DFT-PBE run on monoclinic GeSi2N4 (Pm) finished: average nearest-neighbor distance around Ge (CN = 4) = 1.838 angstrom